DFT results

With DFT (PBEsol), we obtain for TlGaCl5F (P1) a mean atomic volume of 22 Å^3/atom.
With r2SCAN meta-GGA, we obtain for BaCu2AsP (I4mm) a near-Fermi-level density of states (DOS, window half-width ≈ 0.2 eV) of 0.496 states/eV per atom, a Drude plasma energy ħω_p averaged over directions of 4.461 eV, a Drude ħω_p (ab-plane component) of 4.822 eV, a free-carrier plasma energy in the c direction of 3.632 eV, an orientation-averaged ρλ product of 14.02 10⁻¹⁶ Ω m² and a ρλ perpendicular to the c-axis of 12.00 10⁻¹⁶ Ω m².
With DFT (PBEsol), we obtain for BaAuGe (P-6m2) a unit-cell parameter a of 4.423 Å, a lattice parameter c of 4.829 Å, a ρ of 8.260 g/cm3 and an average nearest-neighbor distance of 2.874 Å.
With PET-OMAD-S (machine-learned potential), we obtain for Ca2Ag2Al (Immm) a mean atomic volume of 23 Å^3/atom.